an O vacancy with added Se near the interface of amorphous Al2O3 on amorphous InGaZnO4, 0.2 Å into the amorphous InGaZnO4 from interface 1 / DFT-r2SCAN (remark: one site in one model; a lower structure may be missing; not checked against measurements) / energy released on binding a free Se atom, with the Fermi level at the conduction-band minimum of amorphous InGaZnO4: 1.73 eV